Simulation summary

| crystal | case | method | remark | reacting H···C separation at the transition state [Å] | shorter of the two reacting Al-O distances at the TS [Å] | longer reacting Al-O distance at the transition state [Å] | reacting O···H separation at the transition state [Å] | reacting Al···C separation at the transition state [Å] |
|---|---|---|---|---|---|---|---|---|
| a-SiO2 with a surface OH coverage of 4.1 per nm² | reaction O-H* + AlMe3 → O-AlMe2* + CH4 (AlMe3 = trimethylaluminium) at a full inhibitor layer of (dimethylamino)trimethylsilane (bound by SiMe3(NMe2) + H* → SiC3H9* + C2H7N; 2.8 per nm²), less one molecule per cell,, 1.45 nm² surface unit cell | r²SCAN+rVV10 | one patch of a glass that a learned potential made; the slab has a lower form | 1.61 | 1.96 | 2.79 | 1.09 | 2.11 |